Calculated properties

ωB97X-D3(BJ) predicts that the gas-phase oxidative addition Pt(CH3)2(cod) + Cl2 → Pt(CH3)2(cod)Cl2 (cod: 1,5-cyclooctadiene) has a Hirshfeld atomic charge on platinum in reactant 1 of 0.36 e, a second-reactant Cl-Cl bond length for the bond that reacts of 1.98 Å, a Mayer bond order of the reacting Cl–Cl bond in the second reactant of 1.10 and a q_Hirshfeld(Cl) at the reaction site in reactant 2 of 0 e.